First-principles data

[RPBE//rev-vdW-DF2] chd adsorbed on Mo(110) precovered with 2.3 (Cp) per nm², 1.75 nm² cell, chd: 1,3-cyclohexadiene (remark: the same calculation in rev-vdW-DF2 missed its lab check on clean surfaces; the clean surface's cell may differ in width): weakening of adsorption relative to the clean surface (positive if weaker) = 1.10 eV
[r2SCAN with half a core hole] amorphous gallium zinc oxide with an atomic Ga:Zn ratio of 1:5, O atom (of a hydroxyl; neighbours Ga at 1.93 Å (which has 4 O), Zn at 2.07 Å (4 O), Zn at 2.31 Å (5 O); H at 0.969 Å; 0.97 Å from the defect) at interstitial H (charge +1; as a hydroxyl; nearest metals Ga at 2.5 Å, Zn at 2.6 Å, Zn at 2.9 Å, Zn at 2.9 Å and Zn at 3.0 Å) (remark: such values missed their lab check; a learned potential made the glass): O K-edge NEXAFS onset shift referenced to the same atom without the defect = 2.47 eV, O K-edge absorption centroid shift relative to the same atom without the defect = 1.44 eV
[HSE06 ΔSCF on r2SCAN+rVV10 geometries] OH-terminated m-ZrO2(-111) (4.5 bridging OH nm⁻²), Ga atom (bonded to 3 C, and to O of the surface) of intact adsorbed GaMe3, coverage 0.75 × 10¹⁴ cm⁻² (remark: not checked against measurements; a bond of the surface opens): Ga 2p3/2 binding energy shift relative to Ga bonded to 3 C in gas-phase trimethylgallium = -2.47 eV
[BEEF-vdW on rev-vdW-DF2 geometries] bare Pt(111), ordered monolayer of the phosphonic acid C2H7O3P (R-PO(OH)2 → RPO3H* + ½ H2, R = ethyl), 5 molecules per nm², 1 per cell (remark: this kind of calculation missed its lab check; such changes were mostly too negative; includes a rearrangement of the surface): change in work function after coating (Δφ) = -2.17 eV
[r2SCAN on HSE06 geometries] 2H-AlN, zinc-for-aluminum substitution complexed with a calcium-for-aluminum substitution, charge +1, spin 3/2, about Cs symmetry, nucleus: N with 2 Al at 1.86 Å, 1 Zn at 2.07 Å and 1 Ca at 2.19 Å, 3.74 Å from the atom with the most spin (remark: a state with opposed spins is lower; the ground state is unsure; in a test radical the isotropic part was over 25% off the all-electron value): a_iso(¹⁴N) = 12.6 MHz, ¹⁴N anisotropic hyperfine constant b (A∥ = a + 2b) = 9.44 MHz
[RPBE] adsorbed Zn cluster of size n = 3 on Al(111), lowest-lying isomer found, unreacted with the support (remark: the same calculation in r2SCAN+rVV10 missed its lab check): E_b/n relative to isolated adatoms (positive = attractive) = 0.16 eV, ΔE for detaching one adatom to infinite separation on the surface = 0.30 eV, energy per metal atom referenced to the bulk phase of the metal = 0.16 eV, per-atom atomization energy of the supported cluster, to free atoms and the bare surface = 0.58 eV
[r2SCAN + T-matrix] ZnInGaO4 in R3m, cobalt-for-gallium substitution, ordered structure, neutral charge state, 2 unpaired electrons (remark: not checked against measurements; leaves out scattering by the defect's spin or reorientation; the real, disordered material conducts heat much less well): f_res,min from the phonon scattering phase shifts, sharp or broad resonance = 4.9 THz
[r²SCAN] 4H-SiC in P63mc, P on C's site next to P on Si's site, 4H polytype, charge 0, Cs symmetry, atom: the defect's P, with 3 C, 1 P and 3 Si as neighbours: on-site force constant along the stiffest axis (all other atoms fixed) = 31.0 eV/Å², on-site force constant along the intermediate principal axis (all other atoms fixed) = 30.8 eV/Å², on-site force constant along the softest direction (all other atoms fixed) = 12.9 eV/Å²
[HSE] V_Al near the interface of coherently strained Al0.25Ga0.75N on GaN(0001), 1.6 Å into Al0.25Ga0.75N from interface 1, Ga-face (0001) GaN against Al0.25Ga0.75N, site bonded to 4 N (remark: one site in one model; this method missed its lab check; includes rebonding): defect level above the GaN VBM for a change of charge from -2 to -3 with atoms frozen in the initial-state geometry = 2.90 eV, reorganization energy in the final charge state, q = -2 → -3 = 0.78 eV, defect level above the GaN VBM for a change of charge from -3 to -2 with atoms frozen in the initial-state geometry = 1.53 eV, reorganization energy in the final charge state, q = -3 → -2 = 0.59 eV, ΔQ (-2/-3) = 2.8 amu^½ Å
[HSE] periclase (MgO), iron interstitial defect, net charge: +3, number of unpaired electrons: 5: on-site IFC of Fe (isotropic) = 33.7 eV/Å²
[r2SCAN+rVV10] TiN(111) with a full layer of NH in place of the next N layer, band of the bend of NH bonded to three Ti (the 3rd highest in wavenumber of 3 such; 11 modes per cell), simulation cell of 0.9 nm² (remark: such values missed their lab check in r2SCAN+rVV10; an idealized termination): harmonic vibrational frequency (intensity-weighted average) = 510 cm-1, harmonic freq. (deuterated, H → D) = 354 cm-1
[HSE] C replacing O, plus added F, near the interface of an amorphous SiO2 layer on amorphous InGaZnO4, at a depth of 1.7 Å in amorphous InGaZnO4 from interface 1 (remark: one site in one model; includes a wider rearrangement of the stack; the passivant doesn't stay bonded at the defect; an unsure charge correction; not checked against measurements): energy released on binding a free F atom, with the defect in charge state +3 both before and after = 4.97 eV